Computed values

α-vanadium(V) oxide, +3% (100) biaxial strain, out-of-plane dimension fixed by r2SCAN → hole effective mass (harmonic mean over directions) 3.088 m₀, strain energy 10.45 meV per atom, mean biaxial stress (tension positive) 4.529 GPa
cubic CsPbCl3 (Pm-3m) by AM05 → computed Eg 2.2 eV
SnSi3C2Ge2 (Cm), +1% biaxial strain in the (010) plane by GFN1-xTB (tight binding) → atomic volume 16 Å³ per atom
nickel(II) oxide (NiO) (R-3m, No. 166) by rSCAN → largest single-site spin moment (m_max) 1.535 μ_B [experimental value: ordered moment 2 μB (rhombohedral, for Ni, neutron diffraction)]